Computed values

crystal; space group; case; method; remark; result
indium gallium zinc oxide (ZnInGaO4); R3m; W on the Ga site, ordered approximant, net defect charge +3 e, 1×10²⁶ defects/m³, e-ph scattering omitted; PBEsol (partly with r2SCAN force constants) + T-matrix and Boltzmann transport; "the same calculation in r2SCAN missed its lab check on dopants that give free carriers; the real, disordered material conducts heat much less well"; "mean phonon-defect scattering rate from the mass change alone (1 THz) 0.33 ns⁻¹; mean phonon-defect scattering rate from the mass change alone (1.5 THz) 2.3 ns⁻¹"
c-boron phosphide; -; Cr on the B site, -1 charge state, 1 × 10²⁰ defects per cm³, excluding phonon scattering by free carriers; PBEsol (partly with r2SCAN force constants) + T-matrix and Boltzmann transport; "the same calculation in r2SCAN missed its lab check on dopants that give free carriers; from a small supercell, whose images affect the defect strongly"; "mean phonon-defect scattering rate from the mass change alone (1.5 THz) 0.072 ns⁻¹; mean phonon-defect scattering rate from the mass change alone (2 THz) 0.25 ns⁻¹; mean phonon-defect scattering rate from the mass change alone (3 THz) 1.7 ns⁻¹; mean phonon-defect scattering rate from the mass change alone (4 THz) 8.3 ns⁻¹; mean phonon-defect scattering rate from the mass change alone (6 THz) 130 ns⁻¹; mean phonon-defect scattering rate from the mass change alone (8 THz) 69 ns⁻¹"
zinc-blende GeSi; F-43m; O on the Ge site, ordered supercell, q = -1, 1 unpaired electron, off-site O (interstitial–vacancy-like), no phonon–carrier scattering, 1×10²⁰ cm⁻³; PBEsol (partly with r2SCAN force constants) + T-matrix and Boltzmann transport; "the same calculation in r2SCAN missed its lab check on dopants that give free carriers; leaves out scattering by the defect's spin or reorientation; from a small supercell, whose images affect the defect strongly; the real, disordered material conducts heat much less well; rough, as an atom is too loosely held to be harmonic; the force constants are rough"; "mean phonon-defect scattering rate from the mass change alone (0.5 THz) 0.0071 ns⁻¹; mean phonon-defect scattering rate from the mass change alone (1 THz) 0.11 ns⁻¹; mean phonon-defect scattering rate from the mass change alone (1.5 THz) 0.60 ns⁻¹; mean phonon-defect scattering rate from the mass change alone (2 THz) 2.3 ns⁻¹; mean phonon-defect scattering rate from the mass change alone (3 THz) 24 ns⁻¹; mean phonon-defect scattering rate from the mass change alone (4 THz) 58 ns⁻¹"
β-gallium(III) oxide; C2/m; Mn on the Ga site, Ga octahedral site, q=+1, 3 unpaired spins, no phonon scattering by free carriers, 1E20 cm-3; r2SCAN + T-matrix and Boltzmann transport; "this method missed its lab check on dopants that give free carriers; leaves out scattering by the defect's spin or reorientation"; "mean phonon-defect scattering rate from the mass change alone (1.5 THz) 0.019 ns⁻¹; mean phonon-defect scattering rate from the mass change alone (2 THz) 0.069 ns⁻¹; mean phonon-defect scattering rate from the mass change alone (3 THz) 0.34 ns⁻¹; mean phonon-defect scattering rate from the mass change alone (4 THz) 2.7 ns⁻¹; mean phonon-defect scattering rate from the mass change alone (6 THz) 5.3 ns⁻¹"